Computed values

bare Cu(111) surface relative to amorphous SiO₂ with 4.1 OH nm⁻², initial uptake of methoxo(methyl)bis(methylcyclopentadienyl)hafnium after the inhibitor 3-hexyne (100 Pa; a full layer wherever it stays), precursor at 10 Pa by transition-state theory on rev-vdW-DF2//r2SCAN+rVV10 (no better than guessing on published processes) (remark: this method missed its lab check on sticking probabilities; first steps on ideal surfaces, not a film's selectivity; one patch of a glass that a learned potential made; the reference surface relaxed to a lower form; the slab has a lower form; this approach missed its lab check on selectivity; uptake on Cu(111) is rough) -> log10 of the uptake rate on Cu(111) over that on SiO2 (250 °C) -27.7